Calculated properties

Task: estimate the PBE result for ScInN2 (space group P3m1).
Answer: G_VRH 47.91 GPa, Young's modulus (Voigt–Reuss–Hill average) 128.0 GPa, elastic stiffness constant C11 211.3 GPa, elastic stiffness constant C12 109.9 GPa and elastic stiffness constant C13 93.97 GPa

Q: What does MACE-MPA-0+D3(BJ) (machine-learned potential) give for BiSbSe3 (space group R3m, #160)?
A: The G_VRH is 16.29 GPa, the Young's modulus (Voigt–Reuss–Hill average) is 42.43 GPa, the elastic stiffness constant C11 is 70.59 GPa, the elastic stiffness constant C12 is 27.46 GPa, the elastic stiffness constant C13 is 25.47 GPa and the elastic stiffness constant C33 is 39.03 GPa.

Q: What does PET-OMat-S (machine-learned potential) give for IrRuSi4 (space group R-3m, #166) (remark: doubtful: it relaxed to a cell whose proportions differ from the given one's by over 8%)?
A: The G_VRH is 46.95 GPa, the Young's modulus (Voigt–Reuss–Hill average) is 129.2 GPa, the elastic stiffness constant C11 is 241.8 GPa, the elastic stiffness constant C12 is 138.5 GPa, the elastic stiffness constant C13 is 137.0 GPa and the elastic stiffness constant C33 is 254.8 GPa.

Q: What does EAM (force field) give for Fe2PdPt (space group Cmmm, #65)?
A: The G_VRH is 58.09 GPa, the Young's modulus (Voigt–Reuss–Hill average) is 158.4 GPa, the Poisson's ratio νH in the Hill approximation is 0.364, the longitudinal wave velocity of the polycrystalline aggregate is 4.531 km s⁻¹, the polycrystalline shear wave velocity is 2.097 km s⁻¹ and the elastic Debye temperature θD is 299.2 K.

Task: estimate the MACE-MPA-0 (machine-learned potential) result for AlNbO6Sr2 (space group P4/mmm, #123).
Answer: G_VRH 97.29 GPa, Young's modulus (Voigt–Reuss–Hill average) 242.2 GPa, elastic stiffness constant C11 316.9 GPa, elastic stiffness constant C12 94.01 GPa, elastic stiffness constant C13 95.06 GPa and elastic stiffness constant C33 235.2 GPa

Task: estimate the PET-OMat-S (machine-learned potential) result for AsP3Zn6 (space group R-3m, #166).
Answer: G_VRH 23.95 GPa, Young's modulus (Voigt–Reuss–Hill average) 64.21 GPa, elastic stiffness constant C11 103.4 GPa, elastic stiffness constant C12 50.68 GPa, elastic stiffness constant C13 48.76 GPa and elastic stiffness constant C33 101.3 GPa

Task: estimate the PET-OMAD-S (machine-learned potential) result for rock-salt SbSn (space group Fm-3m, #225).
Answer: G_VRH 27.15 GPa, Young's modulus (Voigt–Reuss–Hill average) 69.89 GPa, elastic stiffness constant C11 126.8 GPa, elastic stiffness constant C12 18.68 GPa, elastic stiffness constant C44 16.45 GPa and Poisson's ratio νH in the Hill approximation 0.287

Q: What does r2SCAN give for MgZn3O4 (space group P3m1)?
A: The G_VRH is 44.19 GPa, the Young's modulus (Voigt–Reuss–Hill average) is 120.2 GPa, the elastic stiffness constant C11 is 209.1 GPa, the elastic stiffness constant C12 is 122.2 GPa and the elastic stiffness constant C13 is 106.5 GPa.